AlBP2 (Pmn21); PET-OMat-S (machine-learned potential); E_form -0.3 eV atom⁻¹
BaCdGa (P6_3/mmc); r²SCAN+SOC; E_form -0.4 eV atom⁻¹
Cu2Tl2STe3 (C2); vdW-DF-cx (remark: doubtful: it includes the strain energy of another functional's geometry); E_form -0.1 eV atom⁻¹
Be2Cu (Fd-3m); PBEsol; E_form -0.2 eV atom⁻¹
TiCuAl4 (Amm2); LDA; E_form -0.3 eV atom⁻¹
cotunnite-type CaF2; PBEsol+D3; E_form -4.3 eV atom⁻¹; vs measured: CaF2 (Fm-3m): formation enthalpy = -290.3 kcal/mol
Ga3Al3P4As2 (Pmm2); vdW-DF-C09 (remark: doubtful: it includes the strain energy of another functional's geometry); E_form -0.5 eV atom⁻¹
Rb4PdPtH4 (Cmmm); PBEsol; E_form -0.2 eV atom⁻¹